Calculated properties

According to r²SCAN, Al5ZnLu6 (Cmmm, no. 65) has a formation energy from the elements of -0.42 eV atom⁻¹.

At the PET-OMAD-S+D3(BJ) (machine-learned potential) level, Cd2Zn4S2TeSe3 (Cm) (+2% uniaxial strain along [001]) shows a V/N of 23.4 Å³/atom.